Computed values

* Na4U3MoN8 (R-3m): r²SCAN mean Na Bader volume 8.7 Å³, mean U Bader volume 15.8 Å³, mean Mo Bader volume 14.4 Å³, mean N Bader volume 16.0 Å³
* La6NiPt2 (P21/c): r²SCAN nearest-neighbour La–Ni distance 2.69 Å, nearest-neighbour La–Pt distance 2.94 Å